r2SCAN meta-GGA run on Tl₂PaTe₃O₁₂ (space group R3̄m) finished: calculated fundamental gap including spin–orbit effects = 0.00 eV
r2SCAN meta-GGA run on In6GaSn (space group P-1) finished: calculated fundamental gap including spin–orbit effects = 0.00 eV
HSE06 hybrid DFT run on Pd₅Sb₂Te₂ (space group C2/m) finished: calculated fundamental gap including spin–orbit effects = 0.00 eV
r2SCAN meta-GGA run on Sr₃Ir₄Ga₄ (space group I4̄3m) finished: calculated fundamental gap including spin–orbit effects = 0.00 eV
r2SCAN meta-GGA run on Ba₃Pa₂PuN₆ (space group C2/m) finished: calculated fundamental gap including spin–orbit effects = 0.00 eV
r2SCAN meta-GGA run on ScCo₂IrB (space group P4/mmm) finished: calculated fundamental gap including spin–orbit effects = 0.00 eV
r2SCAN meta-GGA run on Ti₄TaPd₃ (space group Pmmm) finished: calculated fundamental gap including spin–orbit effects = 0.00 eV
HSE06 hybrid DFT run on Sc₆SnGe₂Se₃ (space group C2/m) finished: calculated fundamental gap including spin–orbit effects = 0.00 eV
r2SCAN meta-GGA run on SrPt₂Zn₅ (space group Immm) finished: calculated fundamental gap including spin–orbit effects = 0.00 eV
r2SCAN meta-GGA run on WRhIr (space group P2₁/m) finished: calculated fundamental gap including spin–orbit effects = 0.00 eV
r2SCAN meta-GGA run on Mg₆Pd₅Sb (space group Immm) finished: calculated fundamental gap including spin–orbit effects = 0.00 eV
r2SCAN meta-GGA run on Sc6PtAs2Se3 (space group C2/m) finished: calculated fundamental gap including spin–orbit effects = 0.00 eV
HSE06 hybrid DFT run on BiNi2Se2 (space group P63/mmc) finished: calculated fundamental gap including spin–orbit effects = 0.00 eV
r2SCAN meta-GGA run on HfMnPt₂ (space group P4/mmm) finished: calculated fundamental gap including spin–orbit effects = 0.00 eV
HSE06 hybrid DFT run on Sc₈Ge₃SiTe₄ (space group R3̄m) finished: calculated fundamental gap including spin–orbit effects = 0.00 eV
r2SCAN meta-GGA run on Sc₁₂Ni₅Sb (space group Immm) finished: calculated fundamental gap including spin–orbit effects = 0.00 eV
r²SCAN+rVV10 run on AgTa₄Se₆S₂ (space group C2/m) finished: calculated fundamental gap including spin–orbit effects = 0.00 eV
r2SCAN meta-GGA run on Sr2Pt4ZnSb3 (space group P-4m2) finished: calculated fundamental gap including spin–orbit effects = 0.00 eV
r2SCAN meta-GGA run on Sr₃LaPt₈ (space group R3m) finished: calculated fundamental gap including spin–orbit effects = 0.00 eV
r2SCAN meta-GGA run on Au2TiGa (space group Fm-3m) finished: calculated fundamental gap including spin–orbit effects = 0.00 eV
r2SCAN meta-GGA run on FeRh₉Ir₂ (space group P4/mmm) finished: calculated fundamental gap including spin–orbit effects = 0.00 eV
r²SCAN+rVV10 run on Sr₄Pd₂Bi₅ (space group P2/m) finished: calculated fundamental gap including spin–orbit effects = 0.00 eV
r2SCAN meta-GGA run on MnPd₆Pt (space group Fm3̄m) finished: calculated fundamental gap including spin–orbit effects = 0.00 eV
HSE06 hybrid DFT run on Zr₄GeTe₅ (space group C2/m) finished: calculated fundamental gap including spin–orbit effects = 0.00 eV